| crystal | space group | expt. | theory | calculated band gap [eV] |
|---|---|---|---|---|
| LiAg3 | #139 | - | DFT-PBE | 0.0 |
| ordered Si0.5Ge0.5 | #15 | Si0.5Ge0.5 (alloy, amorphous): optical gap 1.43 eV (film, hydrogenated a-Si,Ge:H, about 50 at.% Ge, magnetron sputtered, Tauc plot) | DFT-PBEsol | 0.0 |